First-principles data

khatyrkite (Al2Cu), zinc-for-copper substitution / r2SCAN meta-GGA (remark: not checked against measurements) / relaxation volume: 4.2 Å^3 / rate of change of formation energy with (001) in-plane biaxial tensile strain: -34 meV/% / strain derivative of the defect formation energy under uniaxial tension along [100]: -11 meV/%